Calculated properties

Compound; Space group; System; Functional; Remark; Result
beta-CuSCN; R3m, #160; -; hybrid DFT (HSE06); -; formation enthalpy 0.1 eV/atom
Cr₃Au₅; Cmmm, #65; -; r²SCAN+rVV10; -; net magnetization 0.6 μ_B/atom
AgGaTeS; Cc, #9; -; HSEsol; -; "calculated min. direct gap 1.57 eV; calculated band gap including spin-orbit coupling 1.50 eV; mass per unit volume 5.60 g cm⁻³; E_hull (compound itself excluded from the hull) 29 meV per atom"
9R-BaSiO₃; -; -; r²SCAN+U, at the ground state's structure; -; estimated energy separation from the Ce³⁺ 5d state to the conduction band minimum 0.01 eV
HfFeGe; P-62m; double counting: fixed, kelvin: 600; r²SCAN+DMFT at 600 K with a fixed double counting; -; spectral weight on magnetic ions normalised to the total at the poorer edge of the DMFT energy gap, assigned 0 if there is no gap or a broad band sets it 0.00 %
La₄SnTe₃; I4/mmm, #139; -; r²SCAN+rVV10; -; "equilibrium crystal shape (ECS) elongation 1.02; flatness of the equilibrium crystal habit 1; surface energy weighted by Wulff facet area fractions 0.65 J m-2; formation energy ΔEf for a 5 nm crystallite -1.469 eV/atom; sphericity of the equilibrium crystal shape 0.82"
Ca₈La₈Mn₇Fe₈ZrO₄₈; P1, #1; -; hybrid DFT (HSE06); the magnetic order is undecided; net magnetization 0.8 μ_B/atom
ZnMnAl₄Se₈; P4̄, #81; -; DFT (r2SCAN); -; net magnetization 0.0 μ_B/atom
Fe5Ni7; C2/m; (312) surface, slab: large; learned potential, on a structure that it relaxed and DFT didn't; -; "ΔE_H* (MLFF energy and relaxation, not DFT-relaxed) -0.57 eV; CO adsorption energy from a machine learning potential (structure relaxed with that potential, not DFT) -1.35 eV; MLIP-predicted ΔE_H* − ΔE_CO* on a structure relaxed with the MLIP only 0.78 eV"
ZrTi3; P63/mmc; (30-31) surface; DFT-PBEsol; -; electron work function 3.9 eV
Cu2GeSe4; I-42m; -; DFT (r2SCAN); -; "modulus of rigidity (G) 12 GPa; Young modulus 32 GPa"
TaPt₈; I4/mmm, #139; -; DFT (r2SCAN); -; bulk modulus B0 274 GPa
TaBeB; P6₃/mmc, #194; -; DFT (r2SCAN); -; "modulus of rigidity (G) 240 GPa; Young modulus 547 GPa"
Fe₂Co₂Al; I4/mmm, #139; -; DFT (r2SCAN); -; average volume per atom 11 Å³ per atom
Mn₃GaC; Pm3̄m, #221; (100) surface; DFT (r2SCAN); -; r²SCAN adsorption energy E_ads of molecularly adsorbed NH₃ -1.17 eV
Fe₅Ga₂Si; C2/m, #12; -; DFT (r2SCAN); -; average energy of a set of vacancies 0.52 eV
Sr₂Pd₄Zn₅; Fmmm, #69; (131) surface; DFT (r2SCAN); -; electron work function 3.5 eV
KYRuH₆; F4̄3m, #216; -; evGW0; -; calculated Eg 3.9 eV
Ba₅Si₂N₆; P2₁2₁2₁, #19; -; DFT (r2SCAN); -; E_form of the lowest-energy stoichiometric antisite pair 3.74 eV
YIn₃S₆; P2₁/m, #11; -; hybrid DFT (HSE06); -; "calculated min. direct gap 2.19 eV; calculated band gap including spin-orbit coupling 1.99 eV"
Sc₂CuGa₈; P4/mmm, #123; (113) surface; r²SCAN+rVV10; -; electron work function 4.4 eV
MgWB; Cmcm, #63; -; DFT (r2SCAN); -; average volume per atom 13 Å³ per atom
LiZn₂Ga; Fm3̄m, #225; -; DFT (r2SCAN); -; "modulus of rigidity (G) 18 GPa; Young modulus 49 GPa"
KTaO3; Pnma; (001) surface; DFT (r2SCAN); perhaps lowered by a distortion; γ_surf 0.3 J m-2